DFT results

| Formula | Case | Method | Remark | ⁹¹Zr nuclear quadrupole coupling constant (NQCC) [MHz] | Atomic spin population (Voronoi partitioning) [electrons] |
|---|---|---|---|---|---|
| monoclinic zirconia | point defect Oᵢ, charge -1, spin 1/2, about C1 symmetry, nucleus: Zr with 8 O at 2.08 to 2.33 Å, 2.11 Å from the atom with the most spin | PBEsol on HSE06 geometries | this charge is never the stable one | 25.2 | -0.013 |